First-principles data

At the PET-OMat-S (machine-learned potential) level, a freestanding sheet of GeTe (germanium telluride) (Ibam, no. 72) (1L) (remark: doubtful: it includes the strain energy of another functional's geometry) shows a formation energy from the elements of -0.01 eV/atom. According to PET-OMat-S (machine-learned potential), Pb₃SSe₂ (Immm, no. 71) has a formation energy from the elements of -0.56 eV/atom. According to PBEsol+D3(BJ), CdCl2 (R-3m) has a formation energy from the elements of -1.18 eV/atom. Experimentally, it has a formation enthalpy of -92.149 kcal/mol (298 K). According to DFT-LDA, Ti5C2N3 (R-3m) (remark: doubtful: it includes the strain energy of another functional's geometry) has a formation energy from the elements of -1.71 eV/atom. According to MS2, FeSc2S4 (Fd-3m) (remark: doubtful: it includes the strain energy of another functional's geometry) has a formation energy from the elements of -1.55 eV/atom. At the GGA-PBE level, In₂Al₈P₅Sb₄As (Cm, no. 8) shows a formation energy from the elements of -0.32 eV/atom. At the r2SCAN+rVV10 level, Ni2Al5 (P63/mmc) (remark: doubtful: it includes the strain energy of another functional's geometry) shows a formation energy from the elements of -0.43 eV/atom. At the PET-OMAD-S (machine-learned potential) level, ScIn3Ga2N6 (Cm) shows a formation energy from the elements of -0.45 eV/atom. According to SevenNet-l3i5 (machine-learned potential), Ti₃NbAl₂C₂ (P3m1, no. 156) has a formation energy from the elements of -0.73 eV/atom. According to GGA-PBE, LaCu₂Ge₂ (I4/mmm, no. 139) has a formation energy from the elements of -0.56 eV/atom. According to MACE-MPA-0+D3(BJ) (machine-learned potential), Bi₄Sb₄S₆TeSe₅ (Pm, no. 6) has a formation energy from the elements of -0.38 eV/atom. According to PBE+D3(BJ), Al₆In₂Te₂Se₃S₃ (P3m1, no. 156) has a formation energy from the elements of -0.54 eV/atom. According to GGA-PBEsol, AlGa₃PBi₂Sb (Cm, no. 8) has a formation energy from the elements of -0.06 eV/atom. At the GGA-PBE level, a freestanding sheet of Sn₃PbO₄ (remark: doubtful: it includes the strain energy of another functional's geometry) shows a formation energy from the elements of -1.20 eV/atom. At the r2SCAN+rVV10 level, 6H-CdI2 (P-3m1) (remark: doubtful: it includes the strain energy of another functional's geometry) shows a formation energy from the elements of -0.96 eV/atom. When CdI2 (hexagonal) is measured, the formation enthalpy is -0.7024 eV/atom (298 K). At the GGA-PBE level, In₂Al₃P₅ (Imm2, no. 44) (remark: doubtful: it includes the strain energy of another functional's geometry) shows a formation energy from the elements of -0.45 eV/atom. At the PBE+D3 level, Ge₉Sn₂C (Cm, no. 8) (remark: doubtful: it includes the strain energy of another functional's geometry) shows a formation energy from the elements of 0.21 eV/atom. According to MS2, CrSi2-type tantalum digermanide (remark: doubtful: it includes the strain energy of another functional's geometry) has a formation energy from the elements of -0.34 eV/atom. At the DFT-LDA level, Cd₃In₂SnO₈ (Cm, no. 8) shows a formation energy from the elements of -1.61 eV/atom. At the GGA-PBEsol level, Ca₃Ag₃P₂As (P6̄2m, no. 189) shows a formation energy from the elements of -0.81 eV/atom. At the GGA-PBEsol level, AlTaO₄ (aluminum tantalate) (Pbcn, no. 60) shows a formation energy from the elements of -3.03 eV/atom. According to GGA-PBE, K₄MnZnTe₄ (I222, no. 23) has a formation energy from the elements of -0.83 eV/atom. According to optB88-vdW, PdPtHgTe3 (C2/m) has a formation energy from the elements of -0.31 eV/atom. According to GGA-PBE, Nb₂C (diniobium carbide) (P3̄m1, no. 164) has a formation energy from the elements of -0.55 eV/atom. Experimentally, Nb2C (β) has a formation enthalpy of -195 kJ/mol (298.15 K). According to r2SCAN+D3(BJ), HfVS₄ (C2/m, no. 12) (remark: doubtful: it includes the strain energy of another functional's geometry) has a formation energy from the elements of -1.42 eV/atom. At the GGA-PBEsol level, Li₅Al₄ (P3̄m1, no. 164) shows a formation energy from the elements of -0.18 eV/atom. According to WC, LuSc₅Ta₂O₁₄ (C2, no. 5) (remark: doubtful: it includes the strain energy of another functional's geometry) has a formation energy from the elements of -3.58 eV/atom. According to r2SCAN meta-GGA, Y₂Sc₄AlGaN₈ (P1, no. 1) has a formation energy from the elements of -1.70 eV/atom. At the DFT-LDA level, NiAl₅ (P2/m, no. 10) (remark: doubtful: it includes the strain energy of another functional's geometry) shows a formation energy from the elements of -0.16 eV/atom. At the PET-OMAD-S (machine-learned potential) level, Ti3MoSi4 (Pm) shows a formation energy from the elements of -0.74 eV/atom. At the optB88-vdW level, W2Mo2Te3SSe4 (Pm) (remark: doubtful: it includes the strain energy of another functional's geometry) shows a formation energy from the elements of -0.43 eV/atom. At the PET-OMat-S (machine-learned potential) level, PbGe₃STe₃ (Pm, no. 6) (remark: doubtful: it includes the strain energy of another functional's geometry) shows a formation energy from the elements of -0.14 eV/atom.